SnHfO4 (I-4m2) / r2SCAN shifted to the HSE06 gap / ordinary refractive index at 589 nm 1.91 / n (E ∥ c, λ = 589 nm) 1.93
GdAsO3 (P2_1/c) / r2SCAN meta-GGA / energy above the convex hull 43 meV atom⁻¹ / cohesive energy 5.63 eV atom⁻¹ / calculated density 7.17 g/cm³
Au2PdSb4 (C2/m) / r2SCAN meta-GGA / average Pd Bader charge -0.39 e / average Au Bader charge -0.59 e / average Sb Bader charge 0.39 e
CuZr2N (Cmcm) / r2SCAN meta-GGA / imaginary dielectric function ε2 (interband only) at 0.5 eV 38 / imaginary dielectric function ε2 (interband only) at 0.75 eV 35 / imaginary dielectric function ε2 (interband only) at 1 eV 33 / imaginary dielectric function ε2 (interband only) at 1.25 eV 31 / imaginary dielectric function ε2 (interband only) at 1.5 eV 28 / imaginary dielectric function ε2 (interband only) at 2 eV 17
CsC8 (P6/mmm) / r2SCAN meta-GGA / average Cs Bader charge 0.73 e / average C Bader charge -0.09 e
Ga2VTa8 (C2/m) / r2SCAN meta-GGA / calculated SOC-corrected band gap 0.00 eV
MoZr2B2 (P4/mbm) / r2SCAN meta-GGA / formation enthalpy -0.61 eV atom⁻¹
AlK6Te4Cl (P6_3mc) / r2SCAN+rVV10 / calculated min. direct gap 3.06 eV / calculated SOC-corrected band gap 2.88 eV
Ga2CuSc3 (P-3m1) / r2SCAN meta-GGA / formation enthalpy -0.54 eV atom⁻¹
Pt8CoMn2 (C2/m) / r2SCAN meta-GGA / formation enthalpy -0.34 eV atom⁻¹
Ti2V3Al3 (Pmmm) / r2SCAN meta-GGA / volume dependence of the magnetic moment, ∂ln m/∂ln V 9.64 / inverse volume compressibility 115 GPa
VInCa2O6 (P2_1/c) / r2SCAN meta-GGA / avg. Bader vol. (Ca) 11.4 Å³ / avg. Bader vol. (In) 11.1 Å³ / avg. Bader vol. (V) 6.1 Å³ / avg. Bader vol. (O) 12.8 Å³